First-principles data

We ran PBE on Ba2SnTiO6 (P4/mmm) (+1% uniaxial strain along [100]) and found that its total energy per atom referenced to zero strain is 0.821 meV atom⁻¹ and its σ_uniaxial (tensile > 0) is 2.037 GPa.